With r2SCAN, we obtain for N on O's site next to Si on Hf's site in monoclinic HfO2 (space group P21/c) (charge -1, at a 4-fold site of O, C1 symmetry, atom: the defect's N, with 1 Si, 3 Hf and 4 O as neighbours) a largest eigenvalue of the on-site force-constant matrix (all other atoms held fixed) of 26.4 eV/Å², an intermediate principal value of the onsite force-constant tensor Φii (all other atoms clamped) of 15.1 eV/Å² and a minimum principal value of the onsite force-constant tensor Φii (all other atoms clamped) of 12.9 eV/Å².

Calculations on N in an interstitial position (N_i) in 4H-SiC (4H polytype, charge 0, Cs symmetry, atom: the defect's N, with 1 C and 2 Si as neighbours) with r2SCAN yield a largest eigenvalue of the on-site force-constant matrix (all other atoms held fixed) of 50.8 eV/Å², an intermediate principal value of the onsite force-constant tensor Φii (all other atoms clamped) of 44.6 eV/Å² and a minimum principal value of the onsite force-constant tensor Φii (all other atoms clamped) of 5.52 eV/Å².